Ag2CdGeS4 [I-42m] was studied in r²SCAN + spin-orbit coupling (remark: The undoped crystal's own electrons and holes change the coefficient by 10 μV/K or more up to 10¹⁸ per cm³ at 900 K, and the second set's often at heavier doping and lower temperature too. Those values hang on the gap, and on giving electrons and holes the same relaxation time. r2SCAN usually makes a gap too narrow. HSE06 gives these bands a gap of 1.63 eV), where its Seebeck coefficient α at 600 K without doping equals -581 μV K⁻¹ and its Seebeck coefficient α at 900 K without doping equals -393 μV K⁻¹.
Within r²SCAN + spin-orbit coupling, SmSF [P4/nmm] is found to have a Seebeck coefficient α at 900 K without doping of -426 μV K⁻¹.
Within HSE06 + spin-orbit coupling, Bi2Te3 [C2/m] is found to have a Seebeck coefficient α at 300 K without doping of -58 μV K⁻¹, a Seebeck coefficient α at 600 K without doping of -53 μV K⁻¹ and a Seebeck coefficient α at 900 K without doping of -40 μV K⁻¹.
Ca3Ga2As4 [Pnnm] was studied in r²SCAN + spin-orbit coupling (remark: The undoped crystal's own electrons and holes change the coefficient by 10 μV/K or more up to 10¹⁸ per cm³ at 600 K and up to 10¹⁹ at 900 K, and the second set's often at heavier doping and lower temperature too. Those values, of which some even have their sign reversed, hang on the gap, and on giving electrons and holes the same relaxation time. r2SCAN usually makes a gap too narrow. HSE06 gives these bands a gap of 0.77 eV), where its Seebeck coefficient α at 300 K without doping equals -343 μV K⁻¹, its Seebeck coefficient α at 600 K without doping equals -201 μV K⁻¹ and its Seebeck coefficient α at 900 K without doping equals -160 μV K⁻¹.
AgBi2Se3Cl [P2_1/m] was studied in HSE06 + spin-orbit coupling, where its undoped Seebeck coefficient along the best-conducting direction at 600 K equals -232 μV K⁻¹, its undoped Seebeck coefficient along the best-conducting direction at 900 K equals -125 μV K⁻¹, its Seebeck coefficient S of the undoped material at 600 K along the axis of second-highest conductivity equals 239 μV K⁻¹, its Seebeck coefficient S of the undoped material at 900 K along the axis of second-highest conductivity equals 200 μV K⁻¹, its zero-doping Seebeck coefficient at 600 K in the third most conductive principal direction equals 191 μV K⁻¹ and its zero-doping Seebeck coefficient at 900 K in the third most conductive principal direction equals 218 μV K⁻¹.
SrGaSn [P63/mmc] was studied in r²SCAN + spin-orbit coupling (remark: The undoped crystal's own electrons and holes change the coefficient by 10 μV/K or more up to 10²¹ per cm³ at 300 K, up to 10²¹ at 600 K and up to 10²¹ at 900 K, and the second set's often at heavier doping and lower temperature too. Those values, of which some even have their sign reversed, hang on the overlap, and on giving electrons and holes the same relaxation time. r2SCAN can close a real gap. HSE06 gives these bands no gap), where its undoped thermopower at 300 K with ∇T along a equals -8 μV K⁻¹, its undoped thermopower at 600 K with ∇T along a equals -21 μV K⁻¹, its undoped thermopower at 900 K with ∇T along a equals -33 μV K⁻¹, its undoped c-axis Seebeck coefficient at 300 K equals -11 μV K⁻¹, its undoped c-axis Seebeck coefficient at 600 K equals -27 μV K⁻¹ and its undoped c-axis Seebeck coefficient at 900 K equals -37 μV K⁻¹.
Within r²SCAN + spin-orbit coupling, ScRuP [P-62m] (remark: The undoped crystal's own electrons and holes change the coefficient by 10 μV/K or more up to 10²¹ per cm³ at 300 K, up to 10²¹ at 600 K and up to 10²¹ at 900 K, and the second set's often at heavier doping and lower temperature too. Those values, of which some even have their sign reversed, hang on the overlap, and on giving electrons and holes the same relaxation time. r2SCAN can close a real gap. HSE06 gives these bands no gap) is found to have an undoped thermopower at 300 K with ∇T along a of -2 μV K⁻¹, an undoped thermopower at 600 K with ∇T along a of -5 μV K⁻¹, an undoped thermopower at 900 K with ∇T along a of -8 μV K⁻¹, an undoped c-axis Seebeck coefficient at 300 K of -1 μV K⁻¹, an undoped c-axis Seebeck coefficient at 600 K of -1 μV K⁻¹ and an undoped c-axis Seebeck coefficient at 900 K of 0 μV K⁻¹.
Within r²SCAN + spin-orbit coupling, NaSi [C2/c] is found to have a Seebeck coefficient α at 900 K without doping of -275 μV K⁻¹.
Within r²SCAN + spin-orbit coupling, ordered Ga0.8Al0.2Sb [R3m] (remark: The undoped crystal's own electrons and holes change the coefficient by 10 μV/K or more up to 10¹⁸ per cm³ at 600 K and up to 10¹⁹ at 900 K, and the second set's often at heavier doping and lower temperature too. Those values, of which some even have their sign reversed, hang on the gap, and on giving electrons and holes the same relaxation time. r2SCAN usually makes a gap too narrow. HSE06 gives these bands a gap of 0.76 eV) is found to have a Seebeck coefficient α at 300 K without doping of -502 μV K⁻¹, a Seebeck coefficient α at 600 K without doping of -269 μV K⁻¹ and a Seebeck coefficient α at 900 K without doping of -213 μV K⁻¹.
Within HSE06 + spin-orbit coupling, Sr2SnTe2S2 [P2_1/m] is found to have an undoped Seebeck coefficient along the best-conducting direction at 600 K of -719 μV K⁻¹, an undoped Seebeck coefficient along the best-conducting direction at 900 K of -556 μV K⁻¹, a Seebeck coefficient S of the undoped material at 600 K along the axis of second-highest conductivity of 551 μV K⁻¹, a Seebeck coefficient S of the undoped material at 900 K along the axis of second-highest conductivity of 381 μV K⁻¹, a zero-doping Seebeck coefficient at 600 K in the third most conductive principal direction of 210 μV K⁻¹ and a zero-doping Seebeck coefficient at 900 K in the third most conductive principal direction of 145 μV K⁻¹.
Within r²SCAN + spin-orbit coupling, Mg2ScNbN4 [P2/m] (remark: The undoped crystal's own electrons and holes change the coefficient by 10 μV/K or more up to 10¹⁸ per cm³ at 600 K and up to 10¹⁹ at 900 K, and the second set's often at heavier doping and lower temperature too. Those values, of which some even have their sign reversed, hang on the gap, and on giving electrons and holes the same relaxation time. r2SCAN usually makes a gap too narrow. HSE06 gives these bands a gap of 1.08 eV) is found to have an undoped Seebeck coefficient along the best-conducting direction at 300 K of -257 μV K⁻¹, an undoped Seebeck coefficient along the best-conducting direction at 600 K of -231 μV K⁻¹, an undoped Seebeck coefficient along the best-conducting direction at 900 K of -192 μV K⁻¹, a Seebeck coefficient S of the undoped material at 300 K along the axis of second-highest conductivity of -334 μV K⁻¹, a Seebeck coefficient S of the undoped material at 600 K along the axis of second-highest conductivity of -213 μV K⁻¹ and a Seebeck coefficient S of the undoped material at 900 K along the axis of second-highest conductivity of -149 μV K⁻¹.
Within r²SCAN+U + spin-orbit coupling, SrNiTeO6 [P312] (remark: The holes are so heavy that they may hop rather than move in bands, which the calculation assumes) is found to have an undoped thermopower at 900 K with ∇T along a of -610 μV K⁻¹ and an undoped c-axis Seebeck coefficient at 900 K of 193 μV K⁻¹.